Computed values

| Formula | Space group | Method | Result |
|---|---|---|---|
| MgAl2Se4 | R-3m, No. 166 | r²SCAN+rVV10 shifted to the HSE06 gap | refractive index for 589 nm light polarised normal to the c axis 2.45; refractive index n in the crystallographic c direction at λ = 589 nm 2.53 |
| Hf4SnTe5 | C2/m, No. 12 | r²SCAN+rVV10 | L* value 69; CIE 1976 a* coordinate 1; b* 2; metric chroma C*ab 2 |
| Rb3Ce3InSe8 | R-3m, No. 166 | r²SCAN+rVV10 | first-neighbor distance r(In–Se) 2.83 Å; first-neighbor distance r(Ce–Se) 2.93 Å; first-neighbor distance r(Rb–Se) 3.43 Å |
| Tl4CePu3Se8 | R-3m | r²SCAN+rVV10 | electron density-of-states effective mass 15 m0; Nc at 300 K 1.4e+21 cm⁻³; gap to the next-higher conduction band in the same spin channel 0.00 eV; density of states effective mass of holes 15 m0; 300 K effective density of valence-band states NV 1.5e+21 cm⁻³; separation of the two highest valence bands in the VBM spin channel 0.47 eV |
| Ca3Pd8Au | R3m, No. 160 | r²SCAN | rigidity modulus 38.9 GPa; E 104 GPa; ν 0.34; theoretical density 8.90 g cm⁻³; K 109 GPa; universal elastic anisotropy index 0.30 |
| In4SnGeSe8 | R3m, No. 160 | r²SCAN+rVV10 | first-neighbor distance r(Ge–Se) 2.54 Å; first-neighbor distance r(In–Se) 2.63 Å; first-neighbor distance r(Sn–Se) 2.90 Å |
| RbAlTi2O6 | C2/c, No. 15 | r²SCAN | mean atoms-in-molecules (AIM) charge on Rb 0.87 e; mean atoms-in-molecules (AIM) charge on Al 2.57 e; mean atoms-in-molecules (AIM) charge on Ti 2.30 e; mean atoms-in-molecules (AIM) charge on O -1.34 e |
| double perovskite Sr2CaReO6 | - | r²SCAN | modulus of the Re atomic spin moment with SO coupling 0.41 Bohr magnetons; net μ_spin (SOC) 0.94 μB per formula unit |